Computed values

We ran DFT (r2SCAN) on CrVMoWC₂ (#99) and found that its ΔEf is -0.07 eV/atom.
We ran hybrid DFT (HSE06) on Sr2SnAgN (P4/mmm) and found that its calculated Eg is 0.00 eV.
We ran DFT (r2SCAN) on Al₂NiTi (#123) and found that its room-temperature resistivity is 13.3 μΩ·cm.
We ran DFT-PBEsol on Y6AlGaSe4 (C2/m) and found that its average DOS within approximately ±0.4 eV of the Fermi level is 0.281 states/eV per atom.
When BaO (#216) is calculated with r²SCANh, the calculated Eg is 3.37 eV. Experimentally, BaO (NaCl structure, Fm-3m) has a band gap of 3.98 eV (2 K, direct, at X).
We ran DFT (r2SCAN) on K2NiF4-type MgRb₂F₄ (#139) (+3% uniaxial strain along [100], other dimensions held) (remark: without LO-TO splitting) and found that its highest optical phonon frequency at Γ is 438 cm-1.
We ran r²SCAN+rVV10 on Ni₂C (#58) and found that its average DOS within approximately ±0.2 eV of the Fermi level is 0.233 states/eV per atom.
When ZrTa3Si4Te4 (I4mm) is calculated with SCAN+rVV10, the average DOS within approximately ±0.4 eV of the Fermi level is 0.358 states/eV per atom and the mixing energy relative to TaSiTe and ZrSiTe in the P4/nmm structure is 10.91 meV atom⁻¹.
We ran PET-OMAD-S (machine-learned potential) on Y₂C₃N₆ (#12) (-4.5% biaxial strain in the (001) plane) and found that its energy difference ΔE with respect to the unstrained lattice is 27.22 meV atom⁻¹ and its direction-averaged in-plane stress σip (positive for tension) is -8.373 GPa.
We ran HISS on SnLa₂MgO₆ (#148) (+0.8% uniaxial strain along [0001]) and found that its volume is 12.7 A^3/atom.
When ordered Sn₀.₆Ge₀.₄ (#44) (at 2 GPa) is calculated with DFT-PBEsol, the volume is 28.8 A^3/atom.
When GdPd2In (Immm) is calculated with MVS, the net magnetic moment μ is 1.84 μB/atom.
When LaNaSeS (#12) is calculated with DFT (r2SCAN), the volume is 27.0 A^3/atom.
When Na2HOCl (P4mm) is calculated with optB88-vdW (remark: doubtful), the hole effective mass mh* harmonically averaged over directions is 1.899 m0.
We ran DFT-PBEsol on ordered MoAs₀.₄P₀.₆ (#187) and found that its room-temperature resistivity is 12.7 μΩ·cm.
When Ge₂GaSbSe₅ (#160) is calculated with rVV10, the volume is 25.4 A^3/atom.